DFT results

compound & case & theory & remark & relative enthalpy ΔH at 298 K (isolated reactants taken as zero) [kJ/mol] \\
\hline
reactant complex of the gas-phase abstraction Ti(N(CH3)2)2Cl2 + H → Ti(N(CH3)2)2Cl + HCl & in the doublet electronic state & r2SCAN-D4//ωB97X-D3(BJ) & not checked against measurements & -35.9 \\
reactant complex (RC) of ZnCl$_2$ + (CH$_3$)$_3$CNH$_2$ → Zn((CH$_3$)$_3$CNH)Cl + HCl, a gas-phase protolysis & S = 0 & ωB97M-V//ωB97X-D3(BJ) & not checked against measurements & -109.7 \\
reactant complex for gas-phase oxidative addition of H$_2$O to CoCl$_2$ to give CoH(OH)Cl$_2$ & spin-3/2 state & PBE0-D3(BJ)//ωB97X-D3(BJ) & not checked against measurements & -75.9 \\
product complex of the gas-phase protolysis Ir(Me-amd)(CO)2 + HI → IrI(CO)2 + HMe-amd & singlet; HMe-amd: N,N'-dimethylacetamidine, Me-amd: N,N'-dimethylacetamidinate & PW6B95-D3(BJ)//ωB97X-D3(BJ) & not checked against measurements & -153.2 \\